formula; system; method; remark; energy of the reversed state relative to the start, with the dopants left in place [meV per formula unit]; spontaneous polarization (half the charge switched along c) [μC/cm²]
Be-doped polar orthorhombic Hf₀.₅Zr₀.₅O₂ (Pca2₁) with Be on 3.12% of cation sites and charge-compensating vacancies on 1.56% of O sites; biaxially strained (0%) (001) film, single Zr₁₆Hf₁₅BeO₆₃ SQS, coherent polarization reversal by exchange of the polar and nonpolar spacer layers; r2SCAN; not checked against measurements; 4.4; 45.6